DFT results

Measurements on Fe (Im-3m) find a mean surface energy of 2.1 J/m² (generally measured just below the melting point). When a (001) slab of cubic iron (Fm-3m) (20.5 Å film) is calculated with PET-OMat-S (machine-learned potential), the specific surface energy is 2.58 J/m2.
We ran PBEsol on monoclinic Ni2CoFe (Cm) and found that its net magnetic moment μ is 1.31 μB per atom.
We ran PBE on GeSi3 (Cmcm) and found that its cell volume per atom is 21.3 Å3/atom.
When PbBr2 (Pnma) is calculated with HSE06@PBE, the calculated band gap Eg is 3.29 eV.
When a neutral Cu-on-Ir antisite in IrCuAl4 (I422) (24-atom cell, from the pure elements) is calculated with MACE-MPA-0 (machine-learned potential), the defect formation enthalpy ΔHf is 1.94 eV.
We ran PBE on triclinic TiGeSi2N4O2 (P1) and found that its ΔEf is -1.38 eV/atom.
We ran HSE06@PBE on a sheet of AlBN2 and found that its CBM depth below vacuum is 1.69 eV.
We ran r2SCAN on a (10-10) slab of rhombohedral Sc2CO (R-3m) (3.7 Å film) and found that its density of electronic states g(E) within roughly 0.2 eV on either side of the Fermi level is 0.569 states/eV per atom.